Simulation summary

Task: estimate the r²SCAN+rVV10 result for a single Cl adatom on Rh(111) (remark: not checked against measurements; the slab's magnetism may be an artefact).
Answer: adsorption energy from the free atom (negative if bound) -3.766 eV

Task: estimate the LDA on rescaled PBEsol geometries result for a kink in the step along [1-11] on the (110) surface of W (space group Im-3m) (unreconstructed, from the vicinal (17 14 -5) and (15 10 -3) surfaces with kinks 11.8 and 10.0 Å apart and terraces 9.2 and 8.8 Å wide, mean of its two sorts of kink) (remark: the same calculation in r2SCAN+rVV10 missed its lab check).
Answer: kink formation energy 462 meV, mean distance between thermal kinks (estimated at 25 °C for independent kinks) 8.7e+06 nm, mean distance between thermal kinks (estimated at 200 °C for independent kinks) 11000 nm and mean distance between thermal kinks (estimated at 400 °C for independent kinks) 390 nm

Task: estimate the ωB97X-D3(BJ) result for the gas-phase protolysis TaH3Cp2 + CH3OH → TaH3(CH3O)Cp + CpH.
Answer: activation entropy at 298 K and 1 bar (from separated reactants, singlet path) -147.2 J/(mol K) and zero-point contribution to the activation enthalpy (from separated reactants, singlet path) -10.3 kJ/mol

Task: estimate the r²SCAN result for Li-Si co-doped wurtzite AlN with 12.5% Li and 25% Si on the cation sites (zero external stress, single Al30Si12Li6N48 SQS cell, concerted ferroelectric switching via layered hexagonal geometry) (remark: the same calculation in r2SCAN+rVV10 missed its lab check; real films switch at far lower fields).
Answer: intrinsic coercive field from the path's steepest slope (forward) 31.8 MV/cm and intrinsic coercive field from the path's steepest slope (backward) 31.8 MV/cm